Computed values

r²SCAN+rVV10 gives rhombohedral Rb<sub>4</sub>SrBr<sub>6</sub> in R-3c a zz component of the Sr electric-field-gradient tensor in its principal axis system of -0.148 ×10²¹ V/m², a η<sub>Q</sub>(Sr) of 0.00, a Sr NQCC (absolute value) of 1.09 MHz, a max. NQR freq. (Sr) of 0.182 MHz, a zz component of the Br electric-field-gradient tensor in its principal axis system of 2.34 ×10²¹ V/m² and a η<sub>Q</sub>(Br) of 0.99.